Computed values

- tetragonal KRh<sub>4</sub>Zn<sub>2</sub>As<sub>2</sub> (P4/mmm): r²SCAN atomic volume 18 Å³ per atom
- tetragonal Ca<sub>5</sub>Ir<sub>2</sub>ICl (I4/mcm): r²SCAN net magnetic moment μ 0.0 Bohr magnetons per atom
- ilmenite zinc tin trioxide: r²SCAN K<sub>0</sub> 170 GPa
- Zr3TaC4 (C2/m): r²SCAN heat of formation -1.0 eV/atom
- tetragonal La<sub>2</sub>InGe<sub>2</sub>(210) slab (P4/mbm): r2SCAN+rVV10 work function 3.7 eV
- monoclinic Ta<sub>8</sub>Se<sub>17</sub> (C2/m), no spin: r2SCAN+rVV10 heat of formation -0.8 eV/atom
- orthorhombic Eu<sub>3</sub>GaO(121) slab (Imma): RPBE DFT-RPBE adsorption energy E<sub>ad</sub> of molecularly adsorbed N<sub>2</sub> -0.50 eV
- cubic Pd<sub>4</sub>InBi<sub>7</sub>(111) slab (P-43m): RPBE COOH adsorption energy (RPBE) 0.10 eV, HCOO adsorption energy (RPBE) -0.76 eV, RPBE adsorption energy difference (COOH minus HCOO) 0.87 eV